First-principles data

Q: What does r2SCAN give for LaMg2Bi2 in #164?
A: The formation energy is -0.6 eV/atom.